DFT results

PBEsol gives a neutral Co-on-Hf antisite (next to 4 Co and 4 Fe) in Hf3FeCo2 in P-3m1 (36-atom cell) a DOS within ~0.4 eV of EF of 0.779 states/eV per atom, a spin polarization around the Fermi energy of 1.11 %, a total magnetic moment per cell of 11.07 μB and a maximum local spin moment of 1.321 μB. HSE06 gives orthorhombic FeRhAs₂ in Pmn2₁ a computed bandgap energy of 0.00 eV. r²SCAN gives a neutral H interstitial in Ca2Ir2GeSi in P4mm (24-atom cell) a largest displacement magnitude among host-lattice atoms of 0.115 Å. OFR2 gives monoclinic Pd₅Zn₆ in C2/m a DOS within ~0.4 eV of EF of 0.310 states/eV per atom.